Simulation summary

AgNCO (P21/m), Ni substituting for Ag, 1 in 8 by optB88-vdW (remark: doubtful: it includes the strain energy of another functional's geometry) => energy of substitution 0.60 eV
Pd3BaGe (Imma, No. 74), point defect As(Ge), 1 in 6 by rev-vdW-DF2 (remark: doubtful: it includes the strain energy of another functional's geometry) => energy of substitution -0.13 eV
Al9Cu4Ni2 (P-3m1, No. 164), point defect Ag(Ni), 1 in 6 by PET-OMat-S (machine-learned potential) => energy of substitution 2.00 eV
Ti2Ru3Ir3Al4 (Imm2), Fe substituting for Ir (next to 6 Al, 4 Ir, 2 Ru and 2 Ti), 1 in 6 by r²SCAN+rVV10 => energy of substitution 1.92 eV
CuLuSi (P6_3/mmc, No. 194), point defect Y(Lu), 1 in 8 by r²SCAN+SOC (remark: doubtful: it includes the strain energy of another functional's geometry) => energy of substitution -0.12 eV
ordered In0.625Ga0.375Te0.5Se0.5 (P3m1, No. 156), point defect As(Se) (site 2 of 4), 1 in 12 by r²SCAN+D3(BJ)-ATM (remark: doubtful: it includes the strain energy of another functional's geometry) => energy of substitution 1.22 eV
NbLa6O12 (R-3, No. 148), point defect Ca(La), 1 in 12 by PBEsol => energy of substitution 3.67 eV
Ga2AgRhLa (Cmme, No. 67), point defect Li(Ag), 1 in 6 by PBEsol => energy of substitution 0.16 eV
SrSiO3 (Pna21), Sb substituting for Si, 1 in 8 by TM (remark: doubtful: it includes the strain energy of another functional's geometry) => energy of substitution 5.99 eV
UN2 (Fm-3m), C substituting for N, 1 in 32 by r2SCAN => energy of substitution 3.72 eV
Ni5CoGe2 (Pbam, No. 55), point defect Si(Ge), 1 in 8 by HSE06 (remark: doubtful: it includes the strain energy of another functional's geometry) => energy of substitution -0.58 eV
Nb5Te4 (I4/m), Zn substituting for Nb (12-fold site), 1 in 25 by PET-MAD-S 1.6 (machine-learned potential) => energy of substitution 0.77 eV
NbTaCAs (P-3m1, No. 164), point defect Ge(As), 1 in 8 by SevenNet-0 (machine-learned potential) => energy of substitution 0.40 eV
SnPbTe2 (Amm2, No. 38), point defect Al(Sn), 1 in 6 by optB88-vdW => energy of substitution 0.32 eV
Cu3SbS4 (Pmn2_1, No. 31), point defect Ru(Sb), 1 in 4 by HSE06 => energy of substitution 0.71 eV
Y10In3Te3 (P-62m), S substituting for Te, 1 in 6 by HSE06 => energy of substitution -0.06 eV
In2RuY6 (P31m, No. 157), point defect Gd(Y) (14-fold site), 1 in 18 by PET-OMat-S (machine-learned potential) => energy of substitution -0.03 eV
thortveitite-type Sc2Ge2O7, vanadium dopant on a Ge site, 1 in 6 by HSE06 => energy of substitution -2.47 eV
WTa6Ti (Pm-3, No. 200), point defect Hf(Ti), 1 in 4 by PBEsol => energy of substitution 0.40 eV
Zr4Bi3 (I-43d), Sn substituting for Bi, 1 in 12 by HSE06 => energy of substitution -0.39 eV
RhLaP (I4_1md, No. 109), point defect Sb(P), 1 in 10 by SevenNet-0 (machine-learned potential) => energy of substitution 0.95 eV
GaPtSi (F-43m, No. 216), point defect Sb(Si), 1 in 8 by r2SCAN => energy of substitution 0.42 eV
TaPtZn2 (P4mm), Mn substituting for Ta, 1 in 8 by PBEsol => energy of substitution 0.65 eV
CsCl-type RuSi, point defect Rh(Si), 1 in 16 by r²SCAN+D3(BJ)-ATM => energy of substitution 2.19 eV